When the etch step (*O)3SiF + HF(g) → (*O)2SiF2 + *OH (HF breaking the Si-O back bond; biaxially strained by +4%) on α-cristobalite SiO2(101) at a single-silanol coverage of 4.9 groups/nm² (1.76 nm² cell) is calculated with HSE06-D3(BJ)//r2SCAN+rVV10 (remark: not checked against measurements), the adsorption energy before reaction (negative if bound) is -0.73 eV, the reaction energy (from the separated reactants to the product) is -0.23 eV and the reaction energy (from the separated reactants to the product, at the best site found) is -0.36 eV.
When a gain peak (mostly the antisymmetric stretch of H bonded to Hf and Si; the lower in wavenumber of 2 such) in the infrared difference spectrum (after less before, reacting groups only, field normal to the surface, 20 cm-1 line width) of the step O-H* + SiH3(NSi2H6) → O-SiH3* + disilazane on hydroxyl-terminated monoclinic HfO2(-111) with 2.3 terminal and 2.3 bridged OH per nm² (1.3 nm² cell) is calculated with r2SCAN+rVV10 (remark: not checked against measurements; the product may have lower forms), the infrared intensity gained (per cell, as that of one line of the same height) is 88 km/mol.